* amorphous SiO2 with 4.1 Si-CH3 per nm², N atom (in a molecule with no bond to the surface; bonded to 2 C and Zr; one of 4 alike) of intact adsorbed Zr(NMe2)4, coverage 0.69 per nm²: r²SCAN+rVV10 (remark: one small patch, and a learned potential made the glass) N–C bond length 1.45 angstrom, N–Zr bond length 2.06 angstrom, Δz above the uppermost heavy atom of the adsorbate-free surface 3.1 angstrom